Simulation summary

Calculations on zinc-blende AlP (F-43m) with DFT (LDA) yield an incompressibility of 89 GPa. In the lab, it shows a bulk modulus of 95 GPa.